Simulation summary

According to WC, ordered In0.25Al0.75Sb0.5As0.5 in R3m, no. 160 (under biaxial strain of -2.25% in the (0001) plane, other dimensions fixed) has a calculated energy gap of 0.00 eV.